Simulation summary

Calculations on Sr₃TiO₅ [#130] with r2SCANh yield a calculated minimum direct band gap of 4.67 eV and a density of 4.51 g/cm^3.
Calculations on Sr₂GeO₄ [#139] (nonmagnetic calculation) with r2SCAN yield a calculated minimum direct band gap of 3.97 eV.
With HSE06, we obtain for melilite-type Ba₂ZnGe₂OS₆ a calculated minimum direct band gap of 3.39 eV and a calculated SOC-corrected band gap of 3.35 eV.
With HSE06, we obtain for Mg₂HgS₃ [#43] a calculated minimum direct band gap of 2.75 eV.